Al3Ni2 in Immm / DFT (PBEsol) / density of states within about 0.2 eV of the Fermi level 0.427 states/eV per atom